Computed values

Formula	Symmetry	System	Theory	Remark	Result
CaZnSb2	C2/m	Ag incorporated on the Zn sublattice, 1 in 8	r²SCAN	-	lattice constant a 6.088 Å; lattice constant b 6.090 Å; lattice constant c 11.56 Å; mean distance from the doped site to its 8 nearest neighbours 2.893 Å; change in volume per atom -0.063 %
In2Ga4P5Sb	Cm	neutral Ga vacancy (site 4 of 4), 36-atom cell, from the pure elements	PBEsol	-	formation energy 3.82 eV
Pt8TeSe7	R3m	-	rev-vdW-DF2	-	volume 20.3 Å³ per atom
Sc3Si2	P4/mbm	neutral Si vacancy, 30-atom cell, Sc-rich	PBEsol	-	formation energy 0.68 eV
MnCo2Al4	R-3m	Hf incorporated on the Mn sublattice, 1 in 6	r²SCAN	-	substitution energy 0.73 eV
SrHfIr2Al	I-4m2	(100) surface, 17.0 Å film	HSE06	-	work function 3.51 eV
AgCu	P21/m	-	GAM	doubtful: it includes the strain energy of another functional's geometry	formation energy 0.13 eV per atom
In5AsSb4	Cm	neutral Sb vacancy (site 1 of 2), 30-atom cell, from the pure elements	LDA	doubtful: it includes the strain energy of another functional's geometry	formation energy 2.69 eV
Ca2MnPd9	P4/mmm	neutral Pd on the Ca site, 24-atom cell, from the pure elements	PBEsol	-	formation energy 1.81 eV
Ba3MgLa3Se8	R-3m	neutral La-on-Ba antisite, 30-atom cell	vdW-DF3-opt1	-	density of states within about 0.4 eV of the Fermi level 0.270 states/eV per atom
CoNi3Cu2	P3m1	-	r²SCAN	-	lattice constant a 2.474 Å; lattice constant c 12.24 Å; density 9.263 g/cm³; mean distance to the nearest neighbour 2.466 Å; shortest distance between two atoms 2.460 Å
TiNb2Mo	Fm-3m	(110) face, 9.1 Å film	HSE06	-	density of states within about 0.2 eV of the Fermi level 1.080 states/eV per atom
PtCu	I41/amd	-	r²SCAN	-	density of states within about 0.4 eV of the Fermi level 0.792 states/eV per atom
InAu2Sb	P4/mmm	(110) face, 11.2 Å film	PBEsol+D3(BJ)	-	density of states within about 0.2 eV of the Fermi level 0.410 states/eV per atom
Fe6Pt2PdNi	P4mm	Ga incorporated on the Pt sublattice (site 2 of 2), 25% Ga	r²SCAN+rVV10	-	density of states within about 0.4 eV of the Fermi level 0.673 states/eV per atom; spin polarisation near the Fermi level -59.07 %; net spin moment of the cell 38.3 μB; largest spin moment on one atom 3.161 μB
RhIn2	I4/mcm	neutral interstitial B, 24-atom cell	HSE06	-	density of states within about 0.4 eV of the Fermi level 0.366 states/eV per atom